First-principles data

crystal & case & method & remark & result \\
\hline
amorphous In-Ga-Zn oxide (In:Ga:Zn = 1:1:4) & O atom (bonded to 1 In, 1 Ga and 2 Zn at 1.87 to 2.19 Å), defect-free, quenched sample 4 & LAK on r2SCAN geometries & such values missed their lab check; a learned potential made the glass & quadrupole coupling C_Q of ¹⁷O -1.75 MHz \\
a-InGaZnO4 at a low density of 5.53 g/cm³ & O atom (bonded to 2 In and 2 Ga; 3.70 Å from the defect) at interstitial H (charge -1; as H on metal; nearest metals Ga at 1.6 Å, Zn at 2.0 Å, Ga at 2.6 Å, Zn at 3.1 Å and In at 3.2 Å) & HSE06 on r2SCAN geometries & such values missed their lab check; a learned potential made the glass; usually not the lowest form at this charge & quadrupole coupling C_Q of ¹⁷O 4.37 MHz \\
amorphous Ga-Zn oxide (Ga:Zn = 1:2) & O atom (bonded to 1 Ga and 3 Zn at 1.86 to 2.16 Å), defect-free, quenched sample 2 & r2SCAN with semicore states & such values missed their lab check; a learned potential made the glass & quadrupole coupling C_Q of ¹⁷O 2.00 MHz \\
a-In-Ga-O (cation ratio In:Ga = 1:2) & O atom (bonded to 3 Ga; 3.87 Å from the defect) at interstitial H (charge -1; as H on metal; nearest metals Ga at 1.5 Å, Ga at 2.1 Å, In at 2.8 Å, Ga at 2.8 Å and In at 2.9 Å) & HSE06 on r2SCAN geometries & such values missed their lab check; a learned potential made the glass; usually not the lowest form at this charge & quadrupole coupling C_Q of ¹⁷O 5.79 MHz \\
a-In-Zn-O (cation ratio In:Zn = 1:1) & O atom (bonded to 3 In at 2.08 to 2.12 Å), quenched, defect-free, sample ID 1 & r2SCAN with semicore states & such values missed their lab check; a learned potential made the glass & quadrupole coupling C_Q of ¹⁷O 4.28 MHz \\
amorphous oxide with a metal composition of In:Ga:Zn = 5:1:6 & O atom (of a hydroxyl; neighbours Zn at 1.98 Å (which has 3 O), In at 2.21 Å (6 O), In at 2.23 Å (6 O); H at 1.015 Å; 1.01 Å from the defect) at an O vacancy holding two H (charge +2; as one H on metal and a hydroxyl; the missing O was bonded to 1 In, 1 Ga and 1 Zn; nearest metals Zn at 1.7 Å, Ga at 2.0 Å, In at 2.8 Å, Zn at 3.3 Å and Zn at 3.3 Å) & LAK on r2SCAN geometries & such values missed their lab check; a learned potential made the glass & quadrupole coupling C_Q of ¹⁷O -4.12 MHz; field-gradient asymmetry η 0.39 \\
a-In-Ga-O (cation ratio In:Ga = 3:1) & O atom (bonded to 2 In and 1 Ga; 3.73 Å from the defect) at an O vacancy (charge +2; the missing O was bonded to 1 In and 2 Ga; nearest metals Ga at 2.0 Å, Ga at 2.1 Å, In at 2.2 Å, Ga at 3.2 Å and In at 3.2 Å) & HSE06 on r2SCAN geometries & such values missed their lab check; a learned potential made the glass & quadrupole coupling C_Q of ¹⁷O 4.63 MHz \\
amorphous oxide with a metal composition of In:Ga:Zn = 1:2:1 & O atom (neighbours Ga at 1.96 Å (which has 5 O), In at 2.07 Å (5 O), In at 2.12 Å (6 O); 3.97 Å from the defect) at an O vacancy (charge 0; the missing O was bonded to 2 Ga and 1 Zn; nearest metals Zn at 1.6 Å, Ga at 1.6 Å, Ga at 1.6 Å, Ga at 3.1 Å and Ga at 3.3 Å) & HSE06 on r2SCAN geometries & such values missed their lab check; a learned potential made the glass & quadrupole coupling C_Q of ¹⁷O 5.54 MHz; field-gradient asymmetry η 0.72 \\
amorphous oxide with a metal composition of In:Ga:Zn = 4:2:3 & O atom (bonded to 1 In and 2 Zn at 1.89 to 2.13 Å), quenched, defect-free, sample ID 3 & DFT-r2SCAN & such values missed their lab check; a learned potential made the glass & quadrupole coupling C_Q of ¹⁷O 5.48 MHz; field-gradient asymmetry η 0.40 \\
amorphous oxide with a metal composition of In:Ga:Zn = 1:3:2 & O atom (bonded to 3 In and 1 Ga; 3.72 Å from the defect) at an O vacancy holding one H (charge -1; as H on metal; the missing O was bonded to 1 In and 3 Ga; nearest metals Ga at 1.8 Å, Ga at 2.2 Å, In at 2.2 Å, Ga at 2.4 Å and Ga at 3.0 Å) & HSE06 on r2SCAN geometries & such values missed their lab check; a learned potential made the glass; metals trap two of the electrons, and in HSE06 such forms are almost never as stable as charge +1; includes a lasting rearrangement of the glass & quadrupole coupling C_Q of ¹⁷O -2.66 MHz \\
a-Ga-Zn-O (cation ratio Ga:Zn = 2:1) & O atom (bonded to 2 Ga and 1 Zn; 2.56 Å from the defect) at an O vacancy (charge +2; the missing O was bonded to 3 Ga; nearest metals Ga at 2.4 Å, Ga at 2.5 Å, Ga at 2.6 Å, Ga at 2.8 Å and Zn at 3.0 Å) & LAK on r2SCAN geometries & such values missed their lab check; a learned potential made the glass; includes a lasting rearrangement of the glass & quadrupole coupling C_Q of ¹⁷O 4.88 MHz \\
amorphous In-Ga-Zn oxide (In:Ga:Zn = 3:1:2) & O atom (neighbours Zn at 1.95 Å (which has 4 O), In at 2.04 Å (5 O), In at 2.08 Å (5 O); 3.53 Å from the defect) at an O vacancy holding one H (charge -1; as H on metal; the missing O was bonded to 1 In, 1 Ga and 2 Zn; nearest metals Zn at 1.9 Å, Ga at 1.9 Å, Zn at 2.4 Å, In at 3.2 Å and Ga at 3.4 Å) & DFT-r2SCAN & such values missed their lab check; a learned potential made the glass; it may ionize in a larger cell; metals trap two of the electrons, and in HSE06 such forms are almost never as stable as charge +1 & quadrupole coupling C_Q of ¹⁷O 5.46 MHz; field-gradient asymmetry η 0.14 \\
amorphous oxide with a metal composition of In:Ga:Zn = 3:1:1 & O atom (bonded to 3 In at 2.06 to 2.21 Å), quenched, defect-free, sample ID 4 & HSE06 on r2SCAN geometries & such values missed their lab check; a learned potential made the glass; the sign means little, as η is near 1 & quadrupole coupling C_Q of ¹⁷O 3.96 MHz \\
amorphous oxide with a metal composition of In:Ga:Zn = 1:1:2 & O atom (bonded to 3 In and 1 Ga; 3.39 Å from the defect) at interstitial H (charge +1; as a hydroxyl; nearest metals Zn at 2.3 Å, In at 2.6 Å, In at 2.8 Å, Ga at 2.8 Å and Zn at 3.3 Å) & DFT-r2SCAN & such values missed their lab check; a learned potential made the glass & quadrupole coupling C_Q of ¹⁷O 1.70 MHz; field-gradient asymmetry η 0.58 \\
amorphous oxide with a metal composition of In:Ga:Zn = 1:3:6 & O atom (neighbours Ga at 1.85 Å (which has 4 O), Zn at 2.01 Å (4 O), Zn at 2.04 Å (3 O), Zn at 2.29 Å (4 O); 3.11 Å from the defect) at an O vacancy (charge 0; the missing O was bonded to 1 In and 2 Zn; nearest metals Zn at 1.6 Å, Zn at 1.7 Å, In at 1.9 Å, Zn at 3.0 Å and Zn at 3.0 Å) & DFT-r2SCAN & such values missed their lab check; a learned potential made the glass & quadrupole coupling C_Q of ¹⁷O 3.02 MHz; field-gradient asymmetry η 0.77 \\
amorphous oxide with a metal composition of In:Ga:Zn = 2:2:1 & O atom (bonded to 1 In and 2 Ga at 1.83 to 2.16 Å), quenched, defect-free, sample ID 6 & DFT-r2SCAN & such values missed their lab check; a learned potential made the glass & quadrupole coupling C_Q of ¹⁷O 3.71 MHz; field-gradient asymmetry η 0.61 \\